DFT results

DFT (r2SCAN) predicts that CrMn3Pd12 [P4/mmm, #123] has a shortest Cr–Pd bond length of 2.75 Å, a shortest Mn–Pd bond length of 2.75 Å and a shortest Pd–Pd bond length of 2.75 Å.
r2SCAN+rVV10 gives Ba2SeI [R-3m, #166] a shortest Ba–Se bond length of 3.23 Å and a shortest Ba–I bond length of 3.54 Å.
DFT (r2SCAN) predicts that Na3Sm2YS6 [C2/m, #12] has a shortest Y–S bond length of 2.76 Å, a shortest Sm–S bond length of 2.80 Å and a shortest Na–S bond length of 2.92 Å.
DFT (r2SCAN) predicts that VW4Si10 [I4/mmm] has a shortest Si–Si bond length of 2.47 Å, a shortest V–Si bond length of 2.54 Å and a shortest W–Si bond length of 2.59 Å.
DFT (r2SCAN) predicts that Ti2Ni3Zn2 [R-3m, #166] has a shortest Ni–Zn bond length of 2.40 Å and a shortest Ti–Ni bond length of 2.41 Å.
DFT (r2SCAN) gives Cr2Co3Ir3 [Amm2] a shortest Co–Co bond length of 2.52 Å, a shortest Cr–Ir bond length of 2.57 Å and a shortest Cr–Co bond length of 2.60 Å.
DFT (r2SCAN) gives Ca2PtRuO6 [C2/m] a shortest Ru–O bond length of 1.98 Å, a shortest Pt–O bond length of 2.02 Å and a shortest Ca–O bond length of 2.26 Å.
DFT (r2SCAN) predicts that YFeAl [Amm2, #38] has a shortest Fe–Fe bond length of 2.50 Å, a shortest Fe–Al bond length of 2.62 Å, a shortest Al–Al bond length of 2.70 Å, a shortest Y–Al bond length of 3.09 Å and a shortest Y–Fe bond length of 3.10 Å.
DFT (r2SCAN) predicts that ScCuZn4 [Pmma, #51] has a shortest Cu–Zn bond length of 2.32 Å, a shortest Zn–Zn bond length of 2.57 Å and a shortest Sc–Cu bond length of 2.62 Å.
DFT (r2SCAN) predicts that CaGe(BO3)2 [R-3, #148] has a shortest B–O bond length of 1.38 Å, a shortest Ge–O bond length of 1.89 Å and a shortest Ca–O bond length of 2.37 Å.
r2SCAN+U gives CrPaTiO6 [P-31c, #163] a shortest Ti–O bond length of 1.97 Å, a shortest Cr–O bond length of 2.06 Å and a shortest Pa–O bond length of 2.18 Å.
DFT (r2SCAN) predicts that La2Pt4ZnSi3 [P-4m2, #115] has a shortest Pt–Si bond length of 2.42 Å, a shortest Pt–Zn bond length of 2.52 Å and a shortest La–Pt bond length of 3.25 Å.
DFT (r2SCAN) predicts that Hf8NiIr3 [C222, #21] has a shortest Hf–Ni bond length of 2.73 Å and a shortest Hf–Ir bond length of 2.75 Å.
r2SCAN+U gives Mg14NiVO16 [P4/mmm] a shortest Mg–O bond length of 2.06 Å, a shortest Ni–O bond length of 2.11 Å and a shortest V–O bond length of 2.11 Å.
DFT (r2SCAN) predicts that Sc4PSe3 [I4/mmm, #139] has a shortest Sc–P bond length of 2.53 Å and a shortest Sc–Se bond length of 2.71 Å.
DFT (r2SCAN) predicts that TiVIr2 [Amm2, #38] has a shortest Ti–V bond length of 2.54 Å and a shortest Ti–Ir bond length of 2.65 Å.